First-principles data

At the MACE-MPA-0+D3(BJ) (machine-learned potential) level, CdZn6O7 (space group C2, monoclinic) shows a bulk modulus of 129 GPa.
At the Stillinger-Weber (force field) level, ZnCd7SeTe7 (space group Pmm2, orthorhombic) shows a bulk modulus of 46 GPa.
At the PET-OMat-S (machine-learned potential) level, CePd2Al2In6 (space group C2/m, monoclinic) shows a bulk modulus of 63 GPa.
According to PBEsol, BaCu2Si (space group P6_3/mmc, hexagonal) has a bulk modulus of 66 GPa.